Calculated properties

| Compound | Case | Theory | Remark | Energy of the segregated solute minus that of the solute on a substitutional site in bulk Si [eV] |
|---|---|---|---|---|
| As substituting for Si at the Σ9 (221)[1-10] symmetric tilt grain boundary in diamond-cubic Si | substituting on the most compressed Si site, charge +1, one solute atom per 1.33 nm² | r2SCAN meta-GGA | not checked against measurements; no finite-size charge correction | -0.13 |